DFT results

HSE06 run on GdAu3O6 in I41/a (remark: the magnetic order is undecided) finished: largest local moment = 6.89 μB, saturation magnetisation μ_0M_s = 0.59 T, energy advantage of parallel spin alignment over the best alternative arrangement = 0.0 meV per magnetic atom
r2SCAN run on LuTe3 in Cmcm finished: bulk modulus = 38 GPa
r2SCAN run on HfGeS3 in Pnma finished: calculated density = 4.76 g/cm^3, energy above the convex hull of competing phases = 7 meV atom⁻¹, cohesive energy (E_coh) = 5.02 eV/atom
phonons alone in r2SCAN, at 300 K run on In3GeO6 in R-3 finished: electron mean free path λ at 300 K (r2SCAN) = 14.8 nm
r2SCAN+rVV10 run on Sr3NdGe4O12 in Ia-3 finished: mean atomic volume = 14 A^3/atom
r2SCAN+rVV10 run on Lu3Se4 in C2/m finished: plasma frequency along the a axis = 3.27 eV, ħω_p,b = 4.00 eV, intraband plasma frequency for c-axis polarisation = 3.29 eV, largest principal value of the plasma frequency tensor = 4.00 eV
r2SCAN run on ScSb(BO3)2 in R-3 finished: magnetic moment = 0.0 μB per atom
r2SCAN run on stannite CuZn2GaSe4 finished: mean atomic volume = 22 A^3/atom
r2SCAN run on Na3IrB in P1 (remark: the magnetic order is undecided) finished: largest local moment = 0.12 μB, saturation magnetisation μ_0M_s = 0.00 T, magnitude of the spin polarization at the Fermi level = 5 %, energy advantage of parallel spin alignment over the best alternative arrangement = 4 meV per magnetic atom
r2SCAN+rVV10 run on Cu2Ge3As2Te2 in Imm2 finished: intermediate-to-maximum principal plasma frequency ratio = 0.61, planar-surface α_s = 59 %, visible light transmittance of a film 10 nm thick = 36 %, localized surface plasmon resonance quality factor −ε_1/ε_2 at 1064 nm = 0.00, reflectivity R(λ = 1064 nm) = 43 %, reflectivity difference ΔR between polarisations at λ = 1064 nm = 7 points
isotropic Eliashberg theory in r2SCAN run on PdBe2 in R-3m, spin-orbit: if heavy finished: T_c from the isotropic Eliashberg equations using r2SCAN with any SOC correction applied = 0.5 K
phonons alone in PBEsol, with the spins held in order, at 300 K run on FePd3 in P63/mmc finished: ρ_ph(300 K) = 4.58 μΩ·cm, electronic mean free path ℓ (300 K, phonon scattering only) = 50.2 nm